Computed values

Within rev-vdW-DF2//r²SCAN+rVV10, the etch step (*O)3SiCl + HCl(g) → (*O)2SiCl2 + *OH (HCl breaking the Si-O back bond) on chlorine-covered α-cristobalite SiO2(101) at 4.9 Cl atoms/nm² (cell area 1.63 nm²) (remark: not checked against measurements) is found to have an adsorption energy before reaction (negative if bound) of -0.17 eV, a reaction energy (from the separated reactants to the product) of 0.82 eV and a reaction energy (from the separated reactants to the product, at the best site found) of 0.20 eV.